Formula & System & Functional & Remark & ⁷¹Ga quadrupolar coupling constant C_Q [MHz] \\
\hline
amorphous InGaZnO4 (cooled at 270 K/ps) & Ga atom (bonded to 4 O; 3.96 Å from the defect) at an O vacancy (charge 0; the missing O was bonded to 2 In, 1 Ga and 1 Zn; nearest metals Ga at 1.5 Å, Zn at 2.2 Å, In at 2.3 Å, In at 2.8 Å and Ga at 3.3 Å) & HSE06 on r2SCAN geometries & such values missed their lab check; a learned potential made the glass; the sign means little, as η is near 1 & 12.4 \\
Ga$_2$O$_3$ (amorphous) & Ga atom (bonded to 5 O; 2.52 Å from the defect) at an O vacancy holding two H (charge +2; as one H on metal and a hydroxyl; the missing O was bonded to 3 Ga; nearest metals Ga at 1.8 Å, Ga at 1.9 Å, Ga at 2.2 Å, Ga at 2.8 Å and Ga at 2.9 Å) & LAK on r2SCAN geometries & such values missed their lab check; a learned potential made the glass & 10.5 \\
amorphous In-Ga-Zn-O (In:Ga:Zn = 1:3:2) & Ga atom (bonded to 4 O; to 5 O without the defect; 3.84 Å from the defect) at an O vacancy (charge +2; the missing O was bonded to 2 In, 1 Ga and 1 Zn; nearest metals Ga at 2.1 Å, In at 2.3 Å, Zn at 2.5 Å, In at 2.7 Å and Ga at 3.6 Å) & LAK on r2SCAN geometries & such values missed their lab check; a learned potential made the glass; includes a lasting rearrangement of the glass & 19.6 \\